Ca3WN3 (P6_3/m), (0001) slab, slab thickness = 7.5 Å / N12 / vacuum work function 2.40 eV
InGa3Al3N7 (Cm) / r²SCAN / volumetric mass density 5.191 g/cm3 / average nearest-neighbour interatomic distance 1.918 Å / lattice parameter a 22.88 Å / unit-cell edge length b 3.184 Å / lattice constant c 4.505 Å / lattice parameter β (conventional cell) 101.4 °
ordered Cd0.6Zn0.4S0.6Se0.4 (Imm2) / GGA-PBEsol / calculated maximum gap around the Fermi energy 0.879 eV / calculated ε(lowest unoccupied) − ε(highest occupied) 0.879 eV
ZrRu2Si2 (I4/mmm) / MACE-MPA-0 (machine-learned potential) / elastic modulus C44 57.52 GPa / VRH Poisson's ratio 0.328 / speed of sound (longitudinal, polycrystalline) 6.372 km/s / transverse sound velocity vt of the polycrystalline aggregate 3.225 km/s / Debye temperature (elastic) 428.8 K
CoNi2Zn (R-3m), (10-10) slab, slab thickness = 3.6 Å / r²SCAN / average nearest-neighbour interatomic distance 2.393 Å / separation of the film's two opposite outermost atomic planes 3.524 Å / minimum interatomic distance 2.356 Å
Pb2HgS3 (C2/m) / HSE / cell volume per atom 26.0 Å³ per atom
CaCuP2 (Cmcm) / MACE-MPA-0 (machine-learned potential) / heat of formation -0.57 eV/atom
Mn3P (Cmcm), (001) surface, 5.2 Å film / r²SCAN (remark: not the ground state) / net magnetic moment μ 2.83 μB per atom
ordered Mg0.125Cd0.875S0.125Se0.875 (P3m1), zinc atom occupying a cadmium lattice site (site 6 of 7), 1 out of 21 / r²SCAN / lattice parameter a 4.288 Å / lattice constant c 27.95 Å / ⟨d⟩ from the doped site to its 4 NNs 2.477 Å / change in cell volume per atom -0.988 %
titanite-type CaGe2O5 (C2/c), Ga substituting for Ge (6-fold site), 1 in 8 / r2SCAN+rVV10 / net μ_spin per cell 1 μB / largest local magnetic moment (spin contribution) 0.287 μB
Pd5Au4Bi (P4/mmm) / SevenNet-l3i5 (machine-learned potential) / elastic modulus C11 125.2 GPa / elastic modulus C12 139.2 GPa / elastic modulus C13 104.6 GPa / elastic modulus C33 114.2 GPa / elastic modulus C44 20.44 GPa
SnGe3SeTe3 (Cm) / GGA-PBEsol / calculated ε(lowest unoccupied) − ε(highest occupied) 0.145 eV